* Sn2TiO4 in P42/mbc, Fe substituting for Ti, 1 in 4: PBEsol (remark: doubtful: the moment doesn't fit the electron count, so bands are partly filled on this k-mesh) M$_{tot}$ per cell 4.274 μ_B, maximum site-projected spin moment 3.302 μ_B
* RbCdIrCl6 in P312, neutral F interstitial, 27-atom cell: r2SCAN+D3(BJ) M$_{tot}$ per cell 1 μ_B, maximum site-projected spin moment 0.245 μ_B
* Zn$_3$CdMg$_2$O$_6$ in Pm, neutral magnesium-site vacancy (site 1 of 2), 24-atom supercell: r2SCAN M$_{tot}$ per cell 2 μ_B, maximum site-projected spin moment 0.411 μ_B
* Al$_4$Ga$_4$P$_5$As$_3$ in Pmm2, neutral phosphorus antisite on the gallium site (site 2 of 4), 32-atom supercell: optPBE-vdW (remark: doubtful) M$_{tot}$ per cell 0.217 μ_B, maximum site-projected spin moment 0.027 μ_B
* tribarium silicate in I4/mcm, substitutional bismuth on the barium site (10-fold site), 1 of 12 replaced: r2SCAN+D3(BJ)-ATM M$_{tot}$ per cell 1 μ_B
* Cu$_2$AgPS$_4$ in Pmn2$_1$, substitutional manganese on the phosphorus site, 1 of 4 replaced: r2SCAN M$_{tot}$ per cell 2 μ_B, maximum site-projected spin moment 2.711 μ_B
* zinc oxide, substitutional niobium on the zinc site, 1 of 18 replaced: optPBE-vdW (remark: doubtful: the moment doesn't fit the electron count, so bands are partly filled on this k-mesh) M$_{tot}$ per cell 1.445 μ_B, maximum site-projected spin moment 0.983 μ_B
* CoAsO$_4$ in Imma, substitutional tin on the arsenic site, 1 of 4 replaced: OFR2 M$_{tot}$ per cell 1 μ_B, maximum site-projected spin moment 0.180 μ_B